Ca2SnO4 (calcium orthostannate) (Pbam), substitutional gadolinium on the calcium site (GdCa), substituted fraction x = 1/8 by HSE06 (remark: doubtful: it includes the strain energy of another functional's geometry) => substitution energy 0.51 eV
MgCd2HgS4 (Pm), substitutional antimony on the magnesium site (SbMg), substituted fraction x = 1/4 by r²SCAN => substitution energy 4.64 eV
La5YAs6 (C2/m), neutral As vacancy (site 2 of 2), 36-atom cell, from the pure elements by HSE06 (remark: doubtful: it includes the strain energy of another functional's geometry) => formation energy 3.51 eV
CaFePN (P4/nmm) by v2-sregTM => density of states within about 0.2 eV of the Fermi level 0.290 states/eV per atom